formula & case & theory & remark & Fermi level above the amorphous Al$_{2}$O$_{3}$ VBM at which charge states 0 and -1 have equal formation energy [eV] \\
\hline
defect complex V_O + 2 H near the heterointerface of an amorphous Al$_{2}$O$_{3}$ film on amorphous SiO$_{2}$ & in the amorphous SiO$_{2}$, 0.5 Å away from interface 1 & HISS & one site in one model; one charge is only metastable; includes a wider rearrangement of the stack; the same calculation in HSE06 missed its lab check & 6.59 \\